Simulation summary

According to r2SCAN with HSE06 band edges, a Cu antisite on the La site in LaCuTeS (space group No. 14) (remark: further charges may be stable) has a number of unpaired electrons (q = -1) of 1 and a number of unpaired electrons (q = -2) of 0.00. According to r2SCAN with HSE06 band edges, a Si self-interstitial in lanthanum pyrosilicate (space group No. 1) (remark: further charges may be stable) has a number of unpaired electrons (q = +4) of 0.00, a number of unpaired electrons (q = +2) of 0.00, a number of unpaired electrons (q = +1) of 1 and a number of unpaired electrons (q = 0) of 0.00. According to r2SCAN+rVV10 with HSE06 band edges, interstitial Al in Cs3Al2Sb3 (space group P21/m) has a number of unpaired electrons (q = +2) of 1, a number of unpaired electrons (q = +1) of 0.00 and a number of unpaired electrons (q = 0) of 1. According to r2SCAN with HSE06 band edges, N-site O in ordered Ga0.25Al0.75N (space group No. 31) (Wyckoff site 4b, x = 0.24, y = 0.66, z = 0.38) has a number of unpaired electrons (q = +1) of 0.00, a number of unpaired electrons (q = 0) of 1 and a number of unpaired electrons (q = -1) of 0.00.